Computed values

At the PBEsol+D3(BJ) level, In2NP in P3m1 shows a density of states within about 0.2 eV of the Fermi level of 0.123 states/eV per atom.
At the PBE+D3(BJ) level, a BCMg(11-20) slab in P-6m2, No. 187 (t_film = 7.1 Å) shows a density of states within about 0.2 eV of the Fermi level of 0.193 states/eV per atom.
According to LDA, Co2Ni2Pd in I4mm, No. 107 has a density of states within about 0.2 eV of the Fermi level of 1.170 states/eV per atom, a spin polarisation near the Fermi level of -73.30 % and a largest spin moment on one atom of 1.701 μB.
According to revPBE, an Al2NiRh(1 1 0) slab in P4/mmm, No. 123 (t_film = 8.4 Å) has a density of states within about 0.2 eV of the Fermi level of 0.475 states/eV per atom.
According to r²SCAN+SOC, CNNbW in P3m1, No. 156 has a density of states within about 0.2 eV of the Fermi level of 0.109 states/eV per atom.
At the r2SCAN level, a CN2NbTa2(0 1 0) slab in Amm2, No. 38 (t_film = 13.8 Å) shows a density of states within about 0.2 eV of the Fermi level of 0.350 states/eV per atom.
At the PBEsol level, an Al3Lu(0001) slab in P63/mmc, No. 194 (t_film = 9.2 Å) shows a density of states within about 0.2 eV of the Fermi level of 0.640 states/eV per atom.
According to PW91, the (001) surface of rock-salt TiC in Fm-3m (12.9 Å film) has a density of states within about 0.2 eV of the Fermi level of 0.131 states/eV per atom.
According to PBEsol, a LaMnSi2(0 0 1) slab in Cmcm, No. 63 (t_film = 8.0 Å) has a density of states within about 0.2 eV of the Fermi level of 0.626 states/eV per atom, a spin polarisation near the Fermi level of -13.78 % and a largest spin moment on one atom of 2.616 μB.
At the PBEsol level, the (111) surface of Ru3Sb in Pm-3m (6.8 Å film) shows a density of states within about 0.2 eV of the Fermi level of 1.587 states/eV per atom.
According to PBE, a GeIrNi(0 0 1) slab in P4/nmm, No. 129 (t_film = 18.3 Å) has a density of states within about 0.2 eV of the Fermi level of 0.850 states/eV per atom.
At the PBE level, a C2VZr(10-10) slab in R-3m, No. 166 (t_film = 4.5 Å) shows a density of states within about 0.2 eV of the Fermi level of 0.781 states/eV per atom.